First-principles data

Sc7P3 (P63mc), (20-21) surface by r²SCAN+rVV10 -> surface formation energy 1.6 J/m^2
15R-ZnS(11-23) surface by r²SCAN+rVV10 -> surface formation energy 0.8 J/m^2
ordered CdSe₀.₅S₀.₅(11-20) surface (P3m1, No. 156) by r2SCAN meta-GGA -> surface formation energy 0.4 J/m^2
cesium indium antimonide Cs₂In₇Sb (P-4m2, No. 115), (113) facet by r²SCAN+rVV10 -> surface formation energy 0.5 J/m^2